VCu5Au6 (Immm) was studied in DFT-r2SCAN, where its magnetic moment per atom equals 0.00 Bohr magnetons per atom. NiRh3Zn2 (Cmmm) was studied in DFT-r2SCAN, where its magnetic moment per atom equals 0.40 Bohr magnetons per atom. Within DFT-r2SCAN, Ac5Zr2O12 (C2/m) is found to have a magnetic moment per atom of 0.05 Bohr magnetons per atom. Mn2Pd7Au2 (Imm2) was studied in DFT-r2SCAN, where its magnetic moment per atom equals 0.00 Bohr magnetons per atom. Within DFT-r2SCAN, TaNiIrGa (I-4m2) is found to have a magnetic moment per atom of 0.25 Bohr magnetons per atom. Ba3Sr2Ca2 (C2/m) was studied in DFT-r2SCAN, where its magnetic moment per atom equals 0.01 Bohr magnetons per atom. Ti6CBr12 (P-1) was studied in r2SCAN+U+rVV10, where its magnetic moment per atom equals 0.00 Bohr magnetons per atom. Within r2SCAN+U+rVV10, RbCoRuCl6 (C2) is found to have a magnetic moment per atom of 0.00 Bohr magnetons per atom. PaTe2Br2 (C2/m) was studied in r2SCAN+rVV10, where its magnetic moment per atom equals 0.00 Bohr magnetons per atom. Within r2SCAN+rVV10, SrIn2USe4 (P2/m) is found to have a magnetic moment per atom of 0.00 Bohr magnetons per atom. Within DFT-r2SCAN, Mg3CoPt12 (P4/mmm) is found to have a magnetic moment per atom of 0.00 Bohr magnetons per atom. PaFeAsN (P4/nmm) was studied in DFT-r2SCAN, where its magnetic moment per atom equals 0.74 Bohr magnetons per atom.